DFT results

AgBaSb (I41md, no. 109), (1 0 0) facet, 9.4 Å slab by PBEsol → theoretical bandgap energy 0.0 eV
AlAs2Ga (P-3m1, no. 164), substitutional silicon impurity at the gallium site, site fraction 1/9 by PBEsol → DOS within ~0.4 eV of EF 0.368 states/eV per atom
As4S3SiY8 (R-3m, no. 166), neutral arsenic on the sulfur site, supercell of 32 atoms by r2SCAN → mean radial shift ⟨Δr⟩ of the defect's first neighbours (negative if inward) -0.001 Å, displacement d_max of the most displaced host atom 0.021 Å
Cd8Se3Te5 (Cm, no. 8), substitutional mercury impurity at the cadmium site (site 5 of 5), site fraction 1/16 by HSE06 → energy of substitution 0.7 eV
Cu8Pt3 (C2/m, no. 12), substitutional iron impurity at the platinum site (next to 11 Cu and 1 Pt), site fraction 1/9 by r2SCAN → lattice parameter along the a axis 8.191 Å, length of lattice vector b 3.706 Å, c lattice constant 9.446 Å, doped-site bond distance d_avg, averaged over the 12 nearest neighbours 2.586 Å, atomic volume change ΔΩ/Ω0 -0.600 %
wurtzite gallium monophosphide (P63mc, no. 186), (11-20) facet, 3.8 Å slab by PBEsol → electron affinity (EA) 3.9 eV; vs lab value: GaP (F-43m): electron affinity 3.7 eV
Ag2CdGeSe3Te (Cm, no. 8) by HSE06 → lattice parameter along the a axis 8.580 Å, length of lattice vector b 8.426 Å, c lattice constant 7.494 Å, density 5.672 g/cm3, mean nearest-neighbour (NN) spacing 2.515 Å, average distance from Ag to its 4 nearest neighbors 2.688 Å
MoSSe7W3 (Pm, no. 6), neutral missing tungsten atom (site 2 of 3), 24-atom supercell, referenced to the pure elements by MS-B86bl (remark: doubtful: it includes the strain energy of another functional's geometry) → defect formation energy 4.7 eV
α-titanium (P63/mmc, no. 194), substitutional nickel impurity, site fraction 1/36 by r2SCAN → DOS within ~0.4 eV of EF 1.158 states/eV per atom
Ag6As5Ba2 (I4/mmm, no. 139), (1 0 1) facet, 4.5 Å slab by PBEsol → E_vac − EF 2.9 eV
MgPt5Zn4 (P4/mmm, no. 123), (1 0 1) facet, 8.5 Å slab by LDA (remark: doubtful: it includes the strain energy of another functional's geometry) → surface energy γ 2.1 J/m²
Ti4TaW13 (P3m1), close pair by PBEsol → DOS within ~0.4 eV of EF 0.772 states/eV per atom
Mo5W4 (I4/mmm, no. 139) by EAM (force field) → V/N 16 Å³ per atom
L12 TiPt3 (Pm-3m), Mo substituting for Pt, 1 in 24 by OFR2 (remark: doubtful) → DOS within ~0.4 eV of EF 0.515 states/eV per atom
LaMg9Y2 (C2/m, no. 12) by HSEsol → DOS within ~0.4 eV of EF 0.700 states/eV per atom
trigonal elemental selenium (P3121, no. 152) by rVV10 → lattice parameter along the a axis 4.227 Å, c lattice constant 5.188 Å; vs lab value: a = 4.366, c = 4.954 Å (gray hexagonal)
lutetium scandium oxide (Pnma, no. 62), (0 0 1) facet, 10.6 Å slab by PBEsol → VBM depth below vacuum 5.8 eV
Ir5Sc4Ti (P4/mmm, no. 123), substitutional zirconium impurity at the titanium site, site fraction 1/4 by PBEsol → DOS within ~0.4 eV of EF 0.460 states/eV per atom
Co3Pd (P63/mmc, no. 194) by HISS (remark: doubtful: the cells may be in different spin or electronic states, so their differences needn't come from the stated change) → maximum local spin moment 2.093 Bohr magnetons
Au2CoZn5 (I4/mmm, no. 139) by PET-OMat-S (machine-learned potential) (remark: without LO-TO splitting) → highest Γ-point phonon frequency 196 cm^-1
CS2V2 (P-3m1, no. 164), 2D form, 1L by r2SCAN → DOS within ~0.2 eV of EF 0.327 states/eV per atom
Ba5CaSi12 (Cm), close pair by PBEsol (remark: doubtful: the result may have an error that comes from the set-up or the analysis) → pair interaction energy E_int (negative values indicate attraction) -0.132 eV
Br6CsSbSn (P312, no. 149) by r2SCAN → incompressibility 10 GPa
ClCsHORb (Cm, no. 8), (0 1 0) facet, 6.5 Å slab by N12 → VBM depth below vacuum 4.2 eV